DFT results

- vanadium–iridium interface formed by joining the bcc V(110) and fcc Ir(111) surfaces, listed from the bottom up, matched at 15:14 surface cells, strained by up to 1.8%, close-packed rows parallel: PBEsol (remark: the same calculation in r2SCAN missed its lab check; an idealized interface) work of adhesion between the lower V and the upper Ir 6.50 J/m2
- Pt atom dissolved interstitially in amorphous Ru$_{80}$P$_{20}$, relaxed from the largest voids, mean over sites: r2SCAN (remark: a learned potential made the glass) net atomic charge of Pt at its resting site from Bader analysis -0.50 e, atomic volume of Pt at its relaxed site from Bader analysis 16.3 Å3, magnetic moment of Pt at rest (not at a saddle point) 0 μB, d$_{min}$(Pt–X) at rest, X = any neighbouring atom 2.36 Å
- amorphous InGaZnO$_4$ cooled from the melt at 3 K/ps, O atom (neighbours Zn at 1.88 Å (which has 4 O), Zn at 1.93 Å (4 O), Zn at 2.11 Å (4 O), In at 2.13 Å (3 O); 2.5 Å from the defect) at an O vacancy (charge 0; the missing O was bonded to 2 In and 2 Zn; nearest metals In at 1.9 Å, In at 1.9 Å, Zn at 2.2 Å, Zn at 2.3 Å and Ga at 3.4 Å), 1 eV broadening, energy scale calibrated to ZnO's measured peak: r²SCAN with a full core hole (remark: such values missed their lab check; a learned potential made the glass) O K-edge absorption threshold (taken at a cross-section of 0.25 Mb) 531.94 eV, center of gravity of the O K-edge absorption from 528 to 548 eV 538.75 eV, location of the 1st of 4 maxima in the O K-edge absorption cross-section 533.5 eV, O K-edge photoabsorption peak location (no. 2 of 4) 535.2 eV, photon energy at the 3rd of 4 O K-edge absorption maxima 537.9 eV, location of the 4th of 4 maxima in the O K-edge absorption cross-section 543.6 eV
- β-Si$_3$N$_4$(10$\bar{1}$0) with 4.5 × 10¹⁴ NH$_2$/cm² and 4.5 × 10¹⁴ NH/cm², etch step (*N)3SiF + H2O(g) → (*N)2SiF(OH) + *NH (H2O breaking the Si-N back bond), 1.32 nm² cell: RPBE//r²SCAN+rVV10 (remark: not checked against measurements) reactant adsorption energy (negative if bound) -0.31 eV, reaction energy ΔE at the best site identified (product minus isolated reactants) 0.10 eV
- the reaction CoH(PF3)4* → Co(PF3)4* + H* on Si-terminated CoSi2(111) precovered with 6.1 Co per nm², 1.49 nm² cell: r²SCAN+rVV10//rev-vdW-DF2 (remark: the same calculation in rev-vdW-DF2 missed its lab check on clean surfaces' barriers; the barrier may be far too high, as the path may not begin at the reactant's lowest pose; may include the slab's own magnetism; the program warned about an electronic state; only an estimate, as no saddle converged; it binds differently on the clean surface) change in transition-state energy from the clean surface, with both energies relative to the gas -1.34 eV
- HF$_2$⁻-induced Ge-H bond rupture in the GeH(SiH$_3$)$_2$-H cluster of SiGe, with NH$_4$⁺, in water, 3 further explicit waters, etchant at 1 mol/L, its parts already together, direct path with no adduct: r²SCAN-D4/SMD//B3LYP-D4 (remark: this method missed its lab check; the change with temperature is unreliable; ωB97M-V's barriers for Ge and SiGe are far above those from measured etch rates) decadic logarithm of the Eyring–Polanyi rate per bond in s⁻¹ at 80 °C with the pre-formed etchant complex at 1 mol dm⁻³ -6.2
- bare anatase TiO2(001), etch step *TiF3 + HF(g) → *TiF3-F + H (on 1 OH) (HF splitting its H-F bond; once the site has reacted with 3 HF), 1.28 nm² cell: ωB97M-V//r²SCAN+rVV10 (remark: not checked against measurements; the surface is metastable, as it has a lower form) activation energy E$_a$, referenced to the adsorbed state 0.23 eV, E$_{TS}$ − E$_{separated}$ reactants -0.42 eV, reverse barrier 0.27 eV
- bare Ta(110), O atom (bonded to 3 Ta of the surface) of reacted OH (split into O (on Ta) and H (on Ta)), coverage 0.81 per nm²: RPBE ΔSCF on r²SCAN+rVV10 geometries (remark: other products may be lower) binding energy of the O 1s photoemission line (zero at the Fermi level, calibrated using one measured line) 530.56 eV
- α-quartz SiO2 (space group P3221), N on O's site next to interstitial Li, net spin 1 μB at charge +1 and 0 μB at charge 0: r2SCAN generalized coordinate change ΔQ, charge states +1/0 1.87 amu^½ Å, ΔR$_{max}$ between charge states +1 and 0 0.21 Å
- gas-phase abstraction MoCp2Cl2 + CH3 → MoCp2Cl + CH3Cl: PW6B95-D3(BJ)//ωB97X-D3(BJ) (remark: the same calculation in ωB97M-V missed its lab check on transition metals' reaction enthalpies) enthalpy of reaction at 298 K -66.6 kJ mol⁻¹
- product complex (PC) for the silylation RuF₅(g) + Si₂Cl₆(g) → Ru(SiCl₃)F₄(g) + SiCl₃F(g), quartet: ωB97X-D3(BJ) relative entropy at 298 K and 1 bar (vs. separated reactants) -148.7 J/(mol K), sum of Hirshfeld atomic charges Σq over the fragment from reactant 1 -0.39 e, total spin population on the atoms of the first reactant 3.05
- interstitial O near the interface of amorphous HfO2 on amorphous InGaZnO4, 0.8 Å into the amorphous InGaZnO4 from interface 2, bonded to 1 Hf + 1 In + 1 O at charge +1, bonded to 1 Ga + 2 Hf at charge -2: r2SCAN (remark: one site in one model; includes a wider rearrangement of the stack; the defect moves or rebonds away from this site; its depth differs with its charge; the same calculation in HSE06 missed its lab check) effective U for charge state 0 1.83 eV
- La$_2$O$_3$(0001) (hexagonal, hydroxylated, 10.0 OH/nm²), N atom (in C4H12N2Zr; bonded to 2 C and Zr; one of 2 alike) of the adsorbed product of the step O-H* + O-Zr(NMe2)3* → (O)2Zr(NMe2)2* + HNMe2 (earlier: Zr(NMe2)4 binds at O-H and loses NMe2 as HNMe2), coverage 0.83 per nm²: HSE06 ΔSCF on r²SCAN+rVV10 geometries (remark: its lab check passed, but had no case like this; one of several forms of this termination; the surface is metastable, as it has a lower form; the product may have lower forms; a little less sure, as it converged slowly) N 1s binding energy (referenced to the vacuum level of the adsorbate-free surface, calibrated to one measured line) 400.95 eV
- bare, distorted (100) surface of cubic TaN, surface Ta atom (bonded to 5 N, and to O of the adsorbate; 0.5 Å below the adsorbate-free surface's top heavy atom) beside reacted SOCl2 (split into OS (on Ta) and 2 × Cl (on Ta)), coverage 0.65 per nm²: r²SCAN on r²SCAN+rVV10 geometries (remark: the thin slab distorts; the surface is metastable, as it has a lower form; other products may be lower) net Bader charge of the tantalum atom in the ground state 2.14 e, Bader charge of Ta with the core hole (hole charge included) 1.67 e
- Mo (space group Im-3m), Ru-O pair (Ru on Mo's site and interstitial O), 108-site supercell, 4.84 Å apart, sharing 1 host neighbour, O beside 6 Mo: RPBE on rescaled r²SCAN geometries (remark: not checked against measurements; the interaction reaches far, so further shells and periodic images may matter) pair binding energy (positive when binding is favorable) 0.215 eV
- Si(110):H, loss peak (mostly the Ge-H stretch of GeH bonded to three Si) in the infrared difference spectrum (after less before, reacting groups only, field normal to the surface, 20 cm-1 line width) of the step H* + H* → H2(g) (at two top atoms that face each other across a trough (Ge-H and Ge-H)), 1.3 nm² cell: r²SCAN+rVV10 (remark: not checked against measurements; the product may have lower forms) IR int. loss (normalized per cell, height-matched single line) 31 km/mol
- monolayer hexagonal BN (h-BN), freestanding, one impact of a neutral 25 eV Ar atom, incident along the normal, aimed at a point 0.1 Å from the highest B atom, on a line that passes 0.10 Å from B at the top and 1.38 Å from N at the top, slab at 0 K, at the moment of the greatest force on the projectile: PBEsol on r²SCAN geometries (remark: not checked against measurements; one trajectory, not a mean) potential energy with respect to the substrate at rest and the projectile at infinite separation 12.49 eV
- Bi atom dissolved interstitially in amorphous Ta$_2$N, relaxed from the largest voids, mean over sites: PBEsol on r²SCAN geometries (remark: the same calculation in r2SCAN missed its lab check; a learned potential made the glass; an estimate, as the glass settled further at some sites; single hops understate the barrier to diffusion) solution energy at the transition state of the lowest-barrier hop (bulk Bi reference) 3.63 eV
- (Zn, Zr)-codoped w-GaN with Zn on 8.33% and Zr on 8.33% of cation sites, (0001) film at +2% biaxial strain, one quasi-random Ga40Zn4Zr4N48 cell, uniform polarization reversal through the layered hexagonal structure: r²SCAN+rVV10 (remark: not checked against measurements) ferroelectric switching energy barrier 357.2 meV per formula unit, energy of the switched state relative to the initial state, with the dopant sites unchanged -1.7 meV per formula unit, P$_s$ = ΔP/2 along the c axis 118.3 μC/cm2
- Y-doped BaZrO$_3$ perovskite with 1 Y on Zr sites and 1 interstitial hydrogen per 8 f.u., lowest arrangement found, stress-free, space group P1, pseudocubic axes a ≤ b ≤ c, single domain at 0 K and fixed strain: r²SCAN+rVV10 with PBEsol's Born charges and ε∞ (remark: this method missed its lab check; the cell is polar, so this may be a frozen ferroelectric's response) minimum principal static relative permittivity 39.5, second-largest principal static dielectric constant 42.3, maximum principal static relative permittivity 52.3
- the gas-phase dissociative ionization e⁻ + Sc(NMe2)2(OH) → Sc(NMe2)2 + OH⁺ + 2 e⁻: r²SCAN-D4//ωB97X-D3(BJ) (remark: not checked against measurements) thermochemical threshold E$_{th}$(0 K) 18.40 eV
- one niobium atom on free-standing monolayer 1H-MoSe$_2$ with oxygen in place of one selenium of the upper face: r²SCAN+rVV10 (remark: not checked against measurements; the highest hop lies on one face, not in the crossing; assumes that the spin changes freely; at its deepest site the atom has taken the place of one Mo, which it pushed off; a lower state that displaces an atom of the sheet isn't counted) permeation barrier across the sheet, referenced to the lowest-energy site 1.91 eV
- the aqueous oxidation of the Si-P bond of SiH2(OH)-PH2 (a cluster model of phosphorus-doped silicon) by peracetic acid with HF, 3 further explicit waters, etchant at 1 mol/L, its parts already together, multistep oxidation: PBE0-D3(BJ)/SMD//B3LYP-D4 (remark: this method missed its lab check) reactant-complex free energy at 25 °C, referenced to the free reactants 15.4 kJ mol⁻¹, free energy of the adduct intermediate relative to the isolated reactants at 25 °C 52.8 kJ mol⁻¹, ΔG$_{TS2}$ relative to the separated reactants, concerted P-O formation, Si-P and O-O scission and 2 H transfers, 25 °C 75.3 kJ mol⁻¹, G$_{rel}$ of the product complex (25 °C, reference: infinitely separated reactants) -403.9 kJ mol⁻¹
- otherwise bare GaP(110) surface, reaction CH3* + H* → CH4(g) (recombinative desorption) at two bonded surface atoms (Ga-CH3 and P-H), 1.25 nm² cell: transition-state theory on r²SCAN+rVV10 (remark: this method missed its lab check on barriers; a higher saddle may lie on the way) common logarithm of the barrier-crossing rate coefficient in s⁻¹ at 400 °C -0.3, common logarithm of the barrier-crossing rate coefficient in s⁻¹ at 550 °C 2.1, common logarithm of the barrier-crossing rate coefficient in s⁻¹ at 700 °C 3.7
- Ti at the Σ17 (410)[001] symmetric tilt grain boundary in fcc Cu, substituting for Cu, 1.26 solute atoms per nm²: PBEsol (remark: the functionals differ on the solute's moment) moment on the Ti solute atom 0.00 μB
- amorphous Ga-Zn oxide (Ga:Zn = 1:5), O atom (neighbours Ga at 1.82 Å (which has 3 O), Zn at 1.92 Å (4 O), Zn at 1.96 Å (4 O); 3.21 Å from the defect) at an O vacancy holding one H (charge 0; as H on metal; the missing O was bonded to 1 Ga and 2 Zn; nearest metals Zn at 1.6 Å, Ga at 1.9 Å, Zn at 1.9 Å, Zn at 3.1 Å and Zn at 3.5 Å): HSE06 on r²SCAN geometries (remark: not checked against measurements; a learned potential made the glass; it may ionize in a larger cell; this form is never the stable one in HSE06) one-third of the trace of the ¹⁷O hyperfine tensor -49.2 MHz, smallest-magnitude ¹⁷O A-tensor principal component -35.9 MHz, intermediate-magnitude principal component of the oxygen-17 hyperfine interaction -36.5 MHz, largest-magnitude ¹⁷O A-tensor principal component -75.3 MHz
- Si0.5Ge0.5(100)-(2×1), with one F on each dimer atom, etch step (*Ge)(*Si)SiF2 + H(g) → (*Ge)SiHF2 + *Si• (H• breaking the Si-Si back bond; once the site has reacted with 1 F2), at a site with one Si that starts bonded to F at 1.59, F at 1.59, Si at 2.34 and Ge at 2.38 Å, whose 2.34 Å bond breaks, 1.22 nm² cell: rev-vdW-DF2//r²SCAN+rVV10 (remark: not checked against measurements; one random arrangement of the alloy) product energy minus the sum of the isolated reactant energies -1.47 eV
- HCN adsorbed on Al-terminated NiAl(100): detailed balance with unit sticking on r²SCAN+rVV10//rev-vdW-DF2 (remark: the same calculation in rev-vdW-DF2 missed its lab check on binding energies) log10 k$_{des}$ (s⁻¹) at 200 °C -9.7, log10 k$_{des}$ (s⁻¹) at 300 °C -5.0, log10 k$_{des}$ (s⁻¹) at 400 °C -1.7
- interstitial hydrogen near the interface between GeO$_2$ and Ge(110), 5.6 Å into the amorphous GeO2 from interface 2, bonded to 1 O at charge +1, bonded to 1 O at charge -1, Fermi level at the VBM of Ge, against H2 molecules: HISS (remark: one site in one model; its rebonding leaves an atom further out short of a bond; the H stays a proton, with its electrons on the stack's own atoms; not checked against measurements) ΔH$_f$ (q = 0) 0.91 eV, ΔH$_f$ (q = -1) 1.51 eV
- Al$_3$Ti (titanium trialuminide) (space group I4/mmm), freestanding [100]-oriented nanowire, 0.46 nm in diameter,, D022 structure, 4 atoms per repeat, as Al3Ti, 300 K, current along the wire: PBEsol on rescaled r²SCAN geometries (remark: not checked against measurements; functionals differ widely on its moments; very sensitive to the Fermi level) ballistic Landauer conductance at μ − E$_F$ = -0.2 eV 3.93 G₀, ballistic Landauer conductance at μ − E$_F$ = +0.1 eV 1.96 G₀, ballistic Landauer conductance at μ − E$_F$ = +0.2 eV 1.15 G₀
- orthorhombic Hf0.5Zr0.5O2(100) on amorphous SiO2, Si atom (bonded to 4 O at 1.58 to 1.78 Å; 2.6 Å from the defect's centre; 4.9 Å into the amorphous SiO2 from the interface) at an O vacancy (charge +2; 3.0 Å into the amorphous SiO2 from the interface) in a stack: r²SCAN ΔSCF on HSE06 geometries (remark: atoms' shifts narrowly missed their lab check; one small model of the interface; the alloy is an ordered stand-in; the frozen core made Si's shifts 12% too large in test molecules) Si 2p BE shift vs. the same atom without the defect 2.10 eV
- Rh(acac)(cod) adsorbed on Rh(211) precovered with 5.6 CH3 per nm², 1.78 nm² cell, acac: acetylacetonate, cod: 1,5-cyclooctadiene: rev-vdW-DF2 (remark: this method missed its lab check on clean surfaces) E$_{ad}$ (negative = bound) -0.97 eV, adsorption energy difference from the bare surface (positive if weaker) 2.54 eV